DFT results

Q: What does r²SCAN give for orthorhombic YZr2Nb4Ge2Si2 (space group Immm, No. 71)?
A: The density is 6.70 g/cm3, the atomisation energy per atom is 5.99 eV per atom and the density of states at the Fermi level is 0.77 per eV per atom.

Task: estimate the r²SCAN result for orthorhombic RbMo2O6 (space group Cmmm, No. 65).
Answer: density 4.74 g/cm3, formation energy ΔE_cp relative to the most competing phases 32 meV atom⁻¹, atomisation energy per atom 5.39 eV per atom and density of states at the Fermi level 0.14 per eV per atom

Q: What does r²SCAN+rVV10 give for orthorhombic Sc2Te3 (space group Immm, No. 71)?
A: The density is 5.24 g/cm3 and the atomisation energy per atom is 4.59 eV per atom.
As measured, Sc2Te3 (phase not stated) has a density of 5.29 g/cm³ and a cohesive energy of 4.38 eV per atom (heats of formation).

Q: What does r²SCAN give for tetragonal LaAuO (space group P4/nmm, No. 129)?
A: The density is 9.42 g/cm3 and the atomisation energy per atom is 5.80 eV per atom.

Task: estimate the r²SCAN result for orthorhombic WOs2Ir (space group Cmcm, No. 63).
Answer: density 21.76 g/cm3, formation energy ΔE_cp relative to the most competing phases -21 meV atom⁻¹, atomisation energy per atom 8.05 eV per atom and density of states at the Fermi level 0.44 per eV per atom

Q: What does r²SCAN+U give for 2H-BaNiO3 (space group P63/mmc)?
A: The density is 6.13 g/cm3 and the formation energy ΔE_cp relative to the most competing phases is -69 meV atom⁻¹.

Q: What does r²SCAN+rVV10 give for monoclinic Hg2AlBr5 (space group P21, No. 4)?
A: The density is 5.40 g/cm3, the formation energy ΔE_cp relative to the most competing phases is 25 meV atom⁻¹ and the atomisation energy per atom is 2.44 eV per atom.

Q: What does r²SCAN give for cubic Ba4Sc3NpO12 (space group Im-3m, No. 229)?
A: The density is 6.27 g/cm3, the formation energy ΔE_cp relative to the most competing phases is 48 meV atom⁻¹ and the atomisation energy per atom is 6.28 eV per atom.